Calculated properties

[r2SCAN+rVV10] OH-terminated amorphous SiO2 (4.1 OH nm⁻²), reaction O-H* + Si(nBu)(OH)3 → O-Si(nBu)(OH)2* + H2O (Si(nBu)(OH)3 = butyltrihydroxysilane), 1.45 nm² periodic slab model (remark: one patch of a glass that a learned potential made; the slab has a lower form): H-O distance at the transition state (a bond that the reaction forms) = 1.10 Å, Si-O distance at the transition state (a bond that the reaction forms) = 2.14 Å, O-H distance at the transition state (a bond that the reaction breaks) = 1.33 Å, Si-O distance at the transition state (a bond that the reaction breaks) = 1.76 Å, lower bound on the transition state's imaginary frequency = 522 cm-1